First-principles data

Q: What does DFT-r2SCAN give for orthorhombic Cu2 Fe3 Ir3 [Cmmm, #65] (-2.4% equibiaxial strain in (001))?
A: The magnetic moment is 1.37 μB/atom.

Task: estimate the DFT-PBEsol result for trigonal Ga2 Ni1 Ru3 [P-3m1, #164].
Answer: volume per atom 12.9 Å³ per atom

Task: estimate the optB88-vdW result for hexagonal Cr1 Nb3 [P6<sub>3</sub>/mmc, #194] (remark: doubtful: it includes the strain energy of another functional's geometry).
Answer: energy relative to the C2/m phase 92.63 meV/atom

Q: What does DFT-HSE06 give for triclinic Ca2 Cr1 F10 V1 [P-1, #2] (at p = 6 GPa)?
A: The maximum spin magnetic moment on a single atom is 2.857 μB.

Task: estimate the r²SCAN+D3(BJ) result for triclinic Bi1 I4 Te2 [P-1, #2].
Answer: formation energy from the elements -0.50 eV/atom

Task: estimate the SCAN result for hexagonal Al2 B6 Cd1 [P6/mmm, #191].
Answer: formation energy from the elements 0.21 eV/atom

Task: estimate the DFT-PBEsol result for orthorhombic Co5 Fe3 [Pmmm, #47].
Answer: magnetic moment 2.07 μB/atom

Task: estimate the PET-OMat-S (machine-learned potential) result for monoclinic Cu2 Hf1 Se5 Sr2 [C2/m, #12].
Answer: lowest zone-centre optic mode frequency (negative when imaginary) 45.28 cm^-1